First-principles data

formula & system & functional & remark & impurity segregation energy from substitutional solution in bulk copper, energetically most favourable site (negative if bound) [eV] \\
\hline
Al at the Σ9 (111)/(-1-15)[1-10] asymmetric tilt grain boundary in fcc Cu & one solute atom per 1.00 nm² & GGA-PBEsol & the same calculation in r2SCAN missed its lab check & -0.18 \\